trigonal HgBiAs(11-20) surface (space group P3m1, no. 156), 10.2-Å-thick slab | r2SCAN meta-GGA | CBM depth below vacuum 3.83 eV
trigonal Mg2PbF6(11-20) surface (space group P-31m, no. 162), 10.6-Å-thick slab | DFT (PBEsol) | CBM depth below vacuum 2.48 eV
monoclinic CsAuSe3(100) surface (space group C2/c, no. 15), 9.1-Å-thick slab | DFT-LDA | CBM depth below vacuum 3.37 eV
cubic lithium hexahydridoplatinate(IV) (space group Fm-3m, no. 225), (111) slab, 11.4-Å-thick slab | r2SCAN meta-GGA | CBM depth below vacuum 2.79 eV
hexagonal GdCuGe(11-20) surface (space group P6_3/mmc, no. 194), 4.2-Å-thick slab | r2SCAN meta-GGA | CBM depth below vacuum 3.79 eV
Ca3N2 (space group C2/m), (100) surface, 12.1 Å film | EV93 | CBM depth below vacuum 1.78 eV
orthorhombic KCuS(001) surface (space group Pnma, no. 62), 12.4-Å-thick slab | PBEsol+D3 | CBM depth below vacuum 2.07 eV
In2GaAs2Sb (space group I-4m2), (100) surface, 6.4 Å film | HSE06 hybrid DFT | CBM depth below vacuum 4.39 eV
hexagonal La3Co3Sb(0001) surface (space group P6_3/m, no. 176), 4.2-Å-thick slab | HSE06 hybrid DFT (remark: doubtful) | CBM depth below vacuum 2.55 eV
scandium oxybromide, neutral vacant bromine site (Va_Br) in a sheet, 24-atom simulation cell | HSE06 hybrid DFT | CBM depth below vacuum 3.20 eV
rock-salt SrS (space group Fm-3m), (001) surface, 12.0 Å film | HSE06 hybrid DFT | CBM depth below vacuum 1.61 eV
MgCdZnTe3, (010) film, ~9 Å thick, indexed on the ordered crystal's axes, outermost Te replaced by S | vdW-DF-C09 | CBM depth below vacuum 3.93 eV
trigonal AlPSiS (space group P3m1, no. 156), sheet, 2-layer slab | DFT-LDA (remark: doubtful) | CBM depth below vacuum 5.34 eV
CsLiTlBi (space group R3m), (11-20) surface, 4.9 Å film | r2SCAN meta-GGA | CBM depth below vacuum 2.25 eV
monoclinic LuSeO3F(010) surface (space group P2_1/m, no. 11), 10.3-Å-thick slab | DFT (PBEsol) | CBM depth below vacuum 3.15 eV
orthorhombic Rb2PdF3Cl(110) surface (space group Amm2, no. 38), 5.3-Å-thick slab | HISS | CBM depth below vacuum 2.07 eV
monoclinic NaFeGe2O6(001) surface (space group C2/c, no. 15), 10.5-Å-thick slab | HSE06 hybrid DFT (remark: not the ground state) | CBM depth below vacuum 5.46 eV
tetragonal ZrMoO4(110) surface (space group I4_1/amd, no. 141), 7.0-Å-thick slab | r2SCAN meta-GGA | CBM depth below vacuum 2.73 eV
ZnTiF6 (space group R-3), (11-20) surface, 13.3 Å film | DFT (PBEsol) | CBM depth below vacuum 6.42 eV
rhombohedral CaS2O6 (space group R3, no. 146), sheet, 2-layer slab | rVV10 (remark: doubtful) | CBM depth below vacuum 3.11 eV
trigonal AgGaP2Se6 (space group P-31c, no. 163), sheet, 1L nanosheet | rev-vdW-DF2 | CBM depth below vacuum 4.68 eV
orthorhombic HgZn2S3(100) surface (space group Imm2, no. 44), 5.8-Å-thick slab | EV93 | CBM depth below vacuum 3.51 eV
K2HSBr (space group P21/m), (010) surface, 12.0 Å film | r²SCAN+D4 | CBM depth below vacuum 1.29 eV
HfZrSnS6, Ti substituting for Sn in a sheet, 1 in 4 | vdW-DF3-opt2 | CBM depth below vacuum 6.02 eV
orthorhombic Al2GeO5(001) surface (space group Cmcm, no. 63), 14.2-Å-thick slab | sX-LDA | CBM depth below vacuum 4.45 eV
trigonal ordered Ga0.25Al0.75As0.75Sb0.25(11-20) surface (space group P3m1, no. 156), 6.1-Å-thick slab | HISS | CBM depth below vacuum 4.34 eV
orthorhombic KLiO(110) surface (space group Cmce, no. 64), 12.8-Å-thick slab | r²SCAN+D4 | CBM depth below vacuum 0.81 eV
monoclinic Ga2Ti2O7(010) surface (space group P2_1/c, no. 14), 9.8-Å-thick slab | HSEsol | CBM depth below vacuum 4.06 eV
monoclinic Pb2HgS3(001) surface (space group C2/m, no. 12), 12.0-Å-thick slab | r2SCAN meta-GGA | CBM depth below vacuum 3.60 eV
Tl2PdClBr3 (space group Amm2), (010) surface, 20.2 Å film | DFT (PBEsol) | CBM depth below vacuum 4.15 eV
orthorhombic Li4CuNCl2(100) surface (space group Immm, no. 71), 9.0-Å-thick slab | HSE06 hybrid DFT | CBM depth below vacuum 2.79 eV
Rb2CuAuCl6 (space group I4/mmm), (100) surface, 10.5 Å film | HSE06 hybrid DFT | CBM depth below vacuum 4.99 eV